When an Os(10-11)/Cu(110) junction, lattice match 3 is calculated with r²SCAN+rVV10, the separation work is 4.11 J/m2, the shortest interfacial contact distance is 2.39 angstrom and the ΔΦ (film relative to the substrate) is 0.837 eV.
When a Ti3SiC2(0001)/MgAg(111) junction is calculated with r²SCAN+rVV10, the separation work is 2.96 J/m2, the shortest interfacial contact distance is 2.73 angstrom and the ΔΦ (film relative to the substrate) is 0.931 eV.
When a SrAl4O7(110)/SnO(001) junction is calculated with r²SCAN+rVV10, the separation work is 0.572 J/m2, the shortest interfacial contact distance is 2.17 angstrom and the interface dipole (ID) is -0.470 eV.
We ran r²SCAN+rVV10 on a Sn(110)/TaB2(10-11) junction, lattice match 2 and found that its separation work is 1.53 J/m2, its shortest interfacial contact distance is 2.39 angstrom and its ΔΦ (film relative to the substrate) is 0.0760 eV.
When a TiO2(110) (P4_2/mnm)/AlInAs2(100) [zincblende (110)] junction is calculated with r²SCAN+rVV10, the separation work is 0.644 J/m2, the shortest interfacial contact distance is 1.79 angstrom and the interface dipole (ID) is 0.129 eV.
When P4/mmm NbRu(111) on P63/mcm Y5Si3(10-10) is calculated with r²SCAN+rVV10, the separation work is 3.70 J/m2, the shortest interfacial contact distance is 2.32 angstrom and the ΔΦ (film relative to the substrate) is -0.00197 eV.
When a HfSi2(021)/PtCoO2(0001) junction is calculated with r²SCAN+rVV10, the separation work is 5.88 J/m2, the shortest interfacial contact distance is 2.18 angstrom and the ΔΦ (film relative to the substrate) is -0.332 eV.
We ran r²SCAN+rVV10 on a CaMgC2O6(10-14)/Ba2PCl(01-12) junction and found that its separation work is 0.438 J/m2, its shortest interfacial contact distance is 2.66 angstrom and its interface dipole (ID) is 1.55 eV.
When a BP(111)B/t-HfO2(101) junction, lattice match 2 is calculated with r²SCAN+rVV10, the separation work is 1.56 J/m2, the shortest interfacial contact distance is 1.58 angstrom and the interface dipole (ID) is 2.34 eV.
We ran r²SCAN+rVV10 on an InSbS3(001)/trigonal SiO2(10-10) junction and found that its separation work is 0.693 J/m2, its shortest interfacial contact distance is 2.04 angstrom and its interface dipole (ID) is 0.923 eV.
We ran r²SCAN+rVV10 on a HoRh(110)/ZnGa2O4(110) junction (remark: this method failed a lab check: work of separation) and found that its separation work is 2.81 J/m2.
We ran r²SCAN+rVV10 on a Ba4Sb2O(001)/trigonal La2O3(01-11) junction and found that its separation work is 0.570 J/m2, its shortest interfacial contact distance is 2.52 angstrom and its interface dipole (ID) is 0.630 eV.
When a ScSb(100)/Sr2TiO4(001) junction is calculated with r²SCAN+rVV10 (remark: this method failed a lab check: work of separation), the separation work is 0.811 J/m2.
When an Al(110)/Pt3Te4(0001) junction is calculated with r²SCAN+rVV10, the separation work is 0.884 J/m2, the shortest interfacial contact distance is 2.69 angstrom and the ΔΦ (film relative to the substrate) is -0.617 eV.
When P42/mnm CoF2(110) on P21/c TaON(11-1) is calculated with r²SCAN+rVV10, the separation work is 1.96 J/m2, the shortest interfacial contact distance is 1.96 angstrom and the interface dipole (ID) is 0.640 eV.
When an AlF3(01-12)/FeAs2(010) junction is calculated with r²SCAN+rVV10, the separation work is 0.842 J/m2, the shortest interfacial contact distance is 2.10 angstrom and the interface dipole (ID) is 1.65 eV.
When Ibam Ba2ZnAs2(110) on F-43m CuI(110) is calculated with r²SCAN+rVV10, the separation work is 0.594 J/m2, the shortest interfacial contact distance is 2.29 angstrom and the interface dipole (ID) is -1.23 eV.
When a K3AuO(110)/B(01-12) junction is calculated with r²SCAN+rVV10, the separation work is 0.795 J/m2, the shortest interfacial contact distance is 2.12 angstrom and the interface dipole (ID) is -3.48 eV.
We ran r²SCAN+rVV10 on a zinc-blende BN(110)/CuGaS2(110) junction and found that its separation work is 0.984 J/m2, its shortest interfacial contact distance is 1.98 angstrom and its interface dipole (ID) is 0.323 eV.
We ran r²SCAN+rVV10 on Pm-3m KNiF3(110) on F-43m InP(110), fit 2 and found that its separation work is 0.779 J/m2, its shortest interfacial contact distance is 2.27 angstrom and its interface dipole (ID) is -1.01 eV.
We ran r²SCAN+rVV10 on a Li(110)/Ca(111) junction, lattice match 3 and found that its separation work is 1.07 J/m2, its shortest interfacial contact distance is 3.16 angstrom and its ΔΦ (film relative to the substrate) is 0.152 eV.
When a t-HfO2(001)/AlInAs2(100) [zincblende (110)] junction, lattice match 2 is calculated with r²SCAN+rVV10, the separation work is 1.26 J/m2, the shortest interfacial contact distance is 1.80 angstrom and the interface dipole (ID) is -0.370 eV.
When a BaI2(100)/cubic HfO2(110) junction is calculated with r²SCAN+rVV10, the separation work is 0.401 J/m2, the shortest interfacial contact distance is 3.06 angstrom and the interface dipole (ID) is -0.398 eV.
We ran r²SCAN+rVV10 on a LaPd3(110)/WC(10-10) junction and found that its separation work is 3.67 J/m2, its shortest interfacial contact distance is 1.97 angstrom and its ΔΦ (film relative to the substrate) is -1.22 eV.